{"formula": "RuSi2Sr", "case": "slab cut parallel to the (010) plane, about 8 Å thick (on the ordered crystal's own axes), with Co for the outermost Ru", "xc": "hybrid DFT (HSE06)", "work function φ [eV]": 3.2}
{"formula": "tetragonal P2Ru2Sc", "sg": "I4/mmm", "case": "(100) surface, 7.9 Å film", "xc": "r2SCAN-L", "work function φ [eV]": 4.4}
{"formula": "monoclinic Hf2Se3TaTe3", "sg": "Cm", "case": "two-dimensional structure, 2 layers", "xc": "TM", "work function φ [eV]": 4.7}
{"formula": "tetragonal AlCaPt", "sg": "P4/nmm", "case": "(100) surface, 8.4 Å film", "xc": "MS0", "work function φ [eV]": 3.5}